| formula | symmetry | theory | result |
|---|---|---|---|
| (ClO2)PF6 | Cmm2 | r2SCAN+rVV10 | volume 12.7 Å³ per atom |
| InAlS3 | Cmc2_1 | r2SCAN+rVV10 | calculated band gap 2.49 eV |